With harmonic transition-state theory on optB88-vdW//rev-vdW-DF2, we obtain for the elementary step Si3H8(ads) → SiH3SiHSiH3(ads) + H(ads) on CH2CHCH2-precovered (2.9 nm⁻²) δ-Ni2Si(100) with Ni termination, indexed in the b < a < c setting (1.05 nm² of surface per periodic cell) (remark: the same calculation in rev-vdW-DF2 missed its lab check on clean surfaces' barriers; the layer rearranges into a higher form than its reference, and a lower one may exist; an adsorbate has partly split; it may split as it lands) a log10 of the forward rate constant in s⁻¹ (200 °C) of 10.8, a log10 of the forward rate constant in s⁻¹ (300 °C) of 11.3 and a log10 of the forward rate constant in s⁻¹ (400 °C) of 11.6.
With harmonic transition-state theory on r2SCAN+rVV10//rev-vdW-DF2, we obtain for the reaction Ti(CH3)2Cp2* → Ti(CH3)Cp2* + CH3* on Si-terminated C54-TiSi2(111) precovered with 8.8 Cl per nm² (1.82 nm² of surface per periodic cell) (remark: the same calculation in rev-vdW-DF2 missed its lab check on clean surfaces' barriers; the surface itself rearranges; the layer rearranges into a lower form than its reference; the barrier may be far too high, as the path may not begin at the reactant's lowest pose; counts from the reactant's rearranged layer; the top may be too high, as its layer is in a higher form than the reactant's; may include a further rebuilding of the surface; no saddle, and the path may rise further; may be too fast, as any rise to the separated fragments isn't counted) a log10 of the forward rate constant in s⁻¹ (200 °C) of 4.3, a log10 of the forward rate constant in s⁻¹ (300 °C) of 5.8 and a log10 of the forward rate constant in s⁻¹ (400 °C) of 6.9.
With harmonic transition-state theory on RPBE//rev-vdW-DF2, we obtain for SiH4* → SiH3* + H* on Cl-precovered, Si-terminated NiSi2(111) (7.8 Cl/nm²) (1.15 nm² of surface per periodic cell) (remark: the surface itself rearranges; the layer rearranges into a higher form than its reference, and a lower one may exist) a log10 of the forward rate constant in s⁻¹ (200 °C) of -17.1, a log10 of the forward rate constant in s⁻¹ (300 °C) of -12.3, a log10 of the forward rate constant in s⁻¹ (400 °C) of -8.9, a log10 of the backward rate constant in s⁻¹ (300 °C, per site at unit coverages) of 7.6 and a log10 of the reaction probability per collision from the gas (300 °C, if the layer doesn't block it) of -26.2.
Calculations on the surface reaction CH4_ads → CH3_ads + H_ads on Ti5Si3(0001), Si/Ti termination with harmonic transition-state theory on rev-vdW-DF2 (remark: this method missed its lab check on barriers; the program warned about an electronic state) yield a log10 of the forward rate constant in s⁻¹ (200 °C) of 8.2, a log10 of the forward rate constant in s⁻¹ (300 °C) of 8.7, a log10 of the forward rate constant in s⁻¹ (400 °C) of 9.1, a log10 of the backward rate constant in s⁻¹ (300 °C, per site at unit coverages) of -6.3 and a log10 of the reaction probability per collision from the gas (300 °C) of -3.3.